Simulation summary

Task: estimate the DFT-LDA result for a neutral Mo-on-W antisite in WMo2Si6 [C222] (36-atom cell).
Answer: average outward relaxation of the first-neighbor shell around the defect -0.004 Å and largest displacement of a host atom 0.007 Å

Q: What does GGA-PBEsol give for a neutral vacant Hf site in HfNiGe [I-4m2] ((001) biaxial strain ε = +2% (indexed on the ordered crystal's axes), 24 atoms per cell)?
A: The average outward relaxation of the first-neighbor shell around the defect is -0.031 Å and the largest displacement of a host atom is 0.074 Å.

Q: What does rev-vdW-DF2 give for a neutral vacant Se site (site 4 of 4) in W3MoSe4Te4 [P3m1] (periodic cell with 36 atoms)?
A: The average outward relaxation of the first-neighbor shell around the defect is -0.043 Å and the largest displacement of a host atom is 0.045 Å.

Q: What does GGA-PBEsol give for a neutral vacant Zr site in HfZrO4 [P-4m2] (periodic cell with 24 atoms)?
A: The average outward relaxation of the first-neighbor shell around the defect is 0.058 Å and the largest displacement of a host atom is 0.280 Å.

Q: What does GGA-PBEsol give for neutral Mo on the W site (site 3 of 3) in W3MoO12 [P4] (periodic cell with 32 atoms)?
A: The average outward relaxation of the first-neighbor shell around the defect is -0.010 Å and the largest displacement of a host atom is 0.015 Å.

Q: What does r²SCAN give for a neutral Cd vacancy (next to 4 Se) in BeCd3S2Se2 [P3m1] (32-atom cell)?
A: The average outward relaxation of the first-neighbor shell around the defect is -0.192 Å and the largest displacement of a host atom is 0.285 Å.

Task: estimate the r2SCAN+rVV10 result for neutral W on the S site (next to 1 Mo and 2 W) in TaWMo2S8 [Pmm2] (periodic cell with 24 atoms).
Answer: average outward relaxation of the first-neighbor shell around the defect -0.223 Å and largest displacement of a host atom 0.339 Å

Q: What does GGA-PBE give for a neutral vacant Cu site in RuCuAl4 [R-3m] (periodic cell with 24 atoms)?
A: The average outward relaxation of the first-neighbor shell around the defect is -0.013 Å and the largest displacement of a host atom is 0.018 Å.